First-principles data

Crystal & System & Method & Remark & ⁷⁵As NQCC [MHz] & Voronoi spin population of the atom [electrons] \\
\hline
zinc-blende GaAs & O on the As site next to an As antisite on the Ga site, charge 0, spin 1/2, about C3v symmetry, nucleus: As with 3 As at 2.49 Å, part of the defect and with the most spin & PBEsol on HSE06 geometries & this charge is never the stable one; the cell is far too small for this state & -113 & 0.061 \\